Computed values

Rb3PaSn2S6 (C2/m, No. 12)
functional: r2SCAN+rVV10
compression modulus: 42 GPa

Na2In2SiS6 (Cc, No. 9)
functional: r2SCAN
compression modulus: 25 GPa

Mn2O(PO4) (C2/c)
functional: r2SCAN+U
compression modulus: 137 GPa

CaPdAl6 (P4/mmm, No. 123)
functional: r2SCAN
compression modulus: 81 GPa